DFT results

r2SCAN+rVV10 with HSE06 band edges run on I4/mcm Fe2B(101)/P21/c Ba3P14(010) interface (remark: this method failed a lab check: a barrier's change between two metals on one substrate) finished: Ec − EF at the interface = 0.72 eV, EF − Ev at the interface = 1.71 eV